| crystal | space group | system | method | remark | result | observed |
|---|---|---|---|---|---|---|
| PtS2 | P-3m1 | -1% biaxial strain in the (0001) plane | PBE+D3(BJ) | - | lowest q = 0 optical phonon frequency ν$_{opt}$ (minus sign if imaginary) 298.1 1/cm | - |
| ScGaN$_2$ | R-3m, rhombohedral | - | DFT-PBEsol | - | lowest q = 0 optical phonon frequency ν$_{opt}$ (minus sign if imaginary) 134.7 1/cm; relative permittivity ε$_r$ (electronic contribution, averaged over directions) 8.986 | - |
| Pb5HgS6 | P-6m2 | - | PET-OMat-S (machine-learned potential) | - | lowest q = 0 optical phonon frequency ν$_{opt}$ (minus sign if imaginary) 17.16 1/cm | - |
| WRuIrPt | Pmm2 | - | MACE-MPA-0 (machine-learned potential) | - | lowest q = 0 optical phonon frequency ν$_{opt}$ (minus sign if imaginary) 92.47 1/cm | - |
| SnSi$_5$ | Imm2, orthorhombic | - | GFN1-xTB (tight binding) | - | lowest q = 0 optical phonon frequency ν$_{opt}$ (minus sign if imaginary) 74.40 1/cm | - |
| L10 AuAg | P4/mmm, tetragonal | -0.5% biaxial strain in the (100) plane | SevenNet-l3i5 (machine-learned potential) | - | lowest q = 0 optical phonon frequency ν$_{opt}$ (minus sign if imaginary) 93.27 1/cm | - |
| NbWO$_4$ | Cmmm, orthorhombic | - | PET-OMAD-S (machine-learned potential) | - | lowest q = 0 optical phonon frequency ν$_{opt}$ (minus sign if imaginary) 129.2 1/cm | - |
| ScAl$_3$O$_6$ | Cm, monoclinic | - | MACE-MPA-0+D3(BJ) (machine-learned potential) | - | lowest q = 0 optical phonon frequency ν$_{opt}$ (minus sign if imaginary) 87.25 1/cm | - |
| w-boron nitride | - | +3% uniaxial strain along [0001] | PBEsol+D3(BJ) | - | lowest q = 0 optical phonon frequency ν$_{opt}$ (minus sign if imaginary) 464.9 1/cm; relative permittivity ε$_r$ (electronic contribution, averaged over directions) 4.688 | unstrained BN (cubic, F-43m): electronic permittivity = 4.5 (300 K) |
| GaBNAs | P-6m2, hexagonal | - | PBE+D3(BJ) | - | lowest q = 0 optical phonon frequency ν$_{opt}$ (minus sign if imaginary) 23.36 1/cm | - |
| half-Heusler yttrium platinum bismuthide | - | -1% uniaxial strain along [111] | optB88-vdW | - | lowest q = 0 optical phonon frequency ν$_{opt}$ (minus sign if imaginary) 114.5 1/cm | - |
| TaSi | Cmmm | - | DFT-PBE | - | lowest q = 0 optical phonon frequency ν$_{opt}$ (minus sign if imaginary) -106.1 1/cm | - |
| tetragonal tungsten disilicide | - | -3.6% biaxial strain in the (001) plane | DFT (r2SCAN) | doubtful: differences from other cells or methods may come from unequal k-meshes, smearings or other settings | lowest q = 0 optical phonon frequency ν$_{opt}$ (minus sign if imaginary) 309.9 1/cm | - |
| α-tin monoxide | - | +2.4% biaxial strain in the (001) plane | optB88-vdW | - | lowest q = 0 optical phonon frequency ν$_{opt}$ (minus sign if imaginary) 108.4 1/cm | - |
| CoCuAl$_2$ | P4/mmm, tetragonal | - | SevenNet-l3i5 (machine-learned potential) | doubtful: it relaxed to a cell whose proportions differ from the given one's by over 8% | lowest q = 0 optical phonon frequency ν$_{opt}$ (minus sign if imaginary) 121.0 1/cm | - |
| WMoS$_4$ | - | 2D sheet, +1% uniaxial strain in its plane, at right angles to a shortest lattice vector | DFT-PBEsol | - | lowest q = 0 optical phonon frequency ν$_{opt}$ (minus sign if imaginary) 142.2 1/cm | - |
| Al$_2$Cu | P-3m1, trigonal | +2% biaxial strain in the (0001) plane | DFT (LDA) | - | lowest q = 0 optical phonon frequency ν$_{opt}$ (minus sign if imaginary) 165.6 1/cm | - |
| GeSb$_2$SeTe$_3$ | - | 2D sheet | DFT-PBEsol | - | lowest q = 0 optical phonon frequency ν$_{opt}$ (minus sign if imaginary) 40.32 1/cm | - |
| HfWSi4 | C2/m | - | PET-MAD-S 1.6 (machine-learned potential) | - | lowest q = 0 optical phonon frequency ν$_{opt}$ (minus sign if imaginary) 143.5 1/cm | - |
| beta-gallium(II) sulfide | - | +3% biaxial strain in the (0001) plane | vdW-DF-C09 | - | lowest q = 0 optical phonon frequency ν$_{opt}$ (minus sign if imaginary) 28.39 1/cm | - |
| HfTa3C4 | Pm-3m | at 2.5 GPa | DFT (r2SCAN) | - | lowest q = 0 optical phonon frequency ν$_{opt}$ (minus sign if imaginary) 151.5 1/cm | - |
| sodium lanthanum titanate | I-42m, tetragonal | - | SevenNet-0 (machine-learned potential) | - | lowest q = 0 optical phonon frequency ν$_{opt}$ (minus sign if imaginary) -104.0 1/cm | - |
| InAl$_5$N$_6$ | R32, rhombohedral | - | DFT-PBE | - | lowest q = 0 optical phonon frequency ν$_{opt}$ (minus sign if imaginary) -239.9 1/cm; relative permittivity ε$_r$ (electronic contribution, averaged over directions) 5.206; long-wavelength refractive index n$_∞$ averaged over polarisation directions 2.282; birefringence (n$_e$ − n$_o$) 0.178 | - |
| CaPb$_2$PSb | P3m1, trigonal | - | PET-MAD-S 1.6 (machine-learned potential) | - | lowest q = 0 optical phonon frequency ν$_{opt}$ (minus sign if imaginary) 35.63 1/cm | - |